Compound & Space group & System & Theory & Calculated widest gap near the Fermi level [eV] & Calculated gap between filled and empty levels [eV] & Net spin moment of the cell [μB] & Largest spin moment on one atom [μB] \\
\hline
Hf3ZrO8 & Pmm2 & neutral Hf vacancy (site 2 of 2), 24-atom cell & HSE06 & 3.513 & 0.824 & 4 & 0.745 \\